First-principles data

* hexagonal-diamond Ge (P6_3/mmc), 2H diamond input geometry: Tersoff (force field) Hill-averaged shear modulus GH 58.08 GPa, VRH-averaged elastic modulus E 138.8 GPa, stiffness matrix element C11 156.7 GPa, stiffness matrix element C12 39.42 GPa, stiffness matrix element C13 31.26 GPa, stiffness matrix element C33 164.9 GPa [expt.: Ge (Fd-3m): shear modulus = 55 GPa (polycrystal, 298 K), Young's modulus = 132 GPa]